Simulation summary

monoclinic V5Zn (C2/m, monoclinic) / DFT (r2SCAN) / Vzz(Zn): 0.80 ×10²¹ V/m² / asymmetry parameter η of the Zn EFG tensor: 0.89 / magnitude of e²qQ/h at the Zn site: 2.36 MHz / frequency of the uppermost Zn NQR line: 0.636 MHz